Calculated properties

With DFT-r2SCAN, we obtain for Sr2YN2 (Pmmn) a volume of 22.8 Å³ per atom. Calculations on SrPo4Te3 (Pm-3m) with DFT-PBEsol yield a volume of 34.9 Å³ per atom. With DFT-r2SCAN, we obtain for PaOs2 (Cmc21) a volume of 17.9 Å³ per atom. With DFT-r2SCAN, we obtain for Mo2GeAs (P-6m2) a volume of 16.0 Å³ per atom. With DFT-HSE06, we obtain for Zn2GeSiAs4 (Pc) a volume of 22.2 Å³ per atom. With r2SCAN+rVV10, we obtain for Ti2N2BrF (P4mm) a volume of 17.7 Å³ per atom. Calculations on ordered Rb0.75Li0.25F (R-3c) with r2SCAN+rVV10 yield a volume of 18.9 Å³ per atom. Calculations on Hg2ZnIn6P7S2 (Imm2) with r2SCAN+rVV10 yield a volume of 24.7 Å³ per atom. With r2SCAN+U, we obtain for Lu2Ni2O7 (Fd-3m) a volume of 10.3 Å³ per atom. With r2SCAN+rVV10, we obtain for NaW3Te3 (P63/m) a volume of 24.6 Å³ per atom. Calculations on SrCoAl4 (Pmma) with DFT-r2SCAN yield a volume of 18.8 Å³ per atom. With r2SCAN+rVV10, we obtain for InBO2 (P-6m2) a volume of 14.6 Å³ per atom.